HSE06 on r2SCAN geometries run on low-density amorphous structure of InGaZnO4 at 4.75 grams per cubic centimetre, In atom (bonded to 5 O at 2.07 to 2.25 Å), defect-free, quenched sample 5 (remark: such values missed their lab check, which had only other elements; a learned potential made the glass) finished: ¹¹⁵In quadrupolar coupling constant C_Q = 118 MHz